We ran r2SCAN meta-GGA on rhombohedral InGaAl5As7 (R3m) (on the lattice of InGaAl5P7) and found that its theoretical band gap is 1.03 eV. We ran LAK on orthorhombic Ca4Ga3Ge (Pmm2) and found that its theoretical band gap is 0.00 eV.